{"compound": "Ti3CdC2 MAX phase", "method": "r2SCAN meta-GGA", "G-modulus [GPa]": 88, "Young modulus [GPa]": 220}
{"compound": "BaSrRu2O6", "space_group": "P4/mmm", "method": "r2SCAN meta-GGA", "mass per unit volume [g/cm3]": 6.91, "energy relative to competing phases [meV atom⁻¹]": 26, "E_coh [eV/atom]": 5.37, "D(EF) [per eV per atom]": 0.25}
{"compound": "H1 Li3 S1", "space_group": "P63/mmc, #194", "method": "DFT (PBE)", "G-modulus [GPa]": 28, "Young modulus [GPa]": 66}
{"compound": "Li1 O5 V4", "space_group": "I4/m, #87", "method": "r2SCAN+U", "mass per unit volume [g/cm3]": 5.08, "energy relative to competing phases [meV atom⁻¹]": 2, "D(EF) [per eV per atom]": 0.40}